Computed values

crystal, system, functional, remark, absolute IR intensity A per cell (E-field perpendicular to the surface) [km/mol]
Mo(110) with no preadsorbed species, "band of the skeletal bend at CH bonded to two C and Ru (mixed with the bend of CH bonded to two C and Ru; skeletal bend at Ru bonded to five C and four Mo; the higher in wavenumber of 2 such; 2 modes per cell) at the reacting site after the step RuCp2 → Ru(C5H5)* + C5H5*, 1.1 nm² cell", rev-vdW-DF2, not checked against measurements; the product may have lower forms, 0.4